DFT results

PBE predicts that BaCsBr2Cl [Pnma] has a formation energy of -2.18 eV per atom.

r2SCAN+rVV10 gives YCCl [P21/c] a formation energy of -1.50 eV per atom.

r2SCAN+rVV10 predicts that BeB5Se [C2/m] has a net magnetic moment of 0.00 μB per atom.

r2SCAN+rVV10 gives Li4ScMgBi3 [R3m] a net magnetic moment of 0.00 μB per atom.

r2SCAN gives RhTcTa2 [Fm-3m] a volume of 15.9 Å³ per atom.

r2SCAN predicts that TlCu(SO4)2 [P-3] (remark: the magnetic order is undecided) has a net magnetic moment of 0.17 μB per atom.

r2SCAN predicts that AgSrLiTe2 [P3m1] has an electronic permittivity by r2SCAN of 6.40.

r2SCAN gives Hg15Ni2O3 [C2/m] a volume of 21.0 Å³ per atom.